Within GGA-PBEsol, SnBiVTe4 (R3m) is found to have a total magnetic moment per atom of 0.3 μ_B/atom. Within GGA-PBEsol, KFe2As2 (I4/mmm) is found to have a total magnetic moment per atom of 0.3 μ_B/atom.